{"compound": "Co2HfIn", "space_group": "Fm-3m", "method": "r2SCAN", "ρ [g/cc]": 11.19, "energy above the lowest-energy combination of other phases [meV/atom]": -58, "cohesive energy (E_coh) [eV per atom]": 4.86, "total density of states (TDOS) at E_F [per eV per atom]": 0.27}
{"compound": "BeIn2O4", "space_group": "Pnma", "system": "no spin", "method": "r2SCAN+U", "formation energy per atom [eV per atom]": -2.2}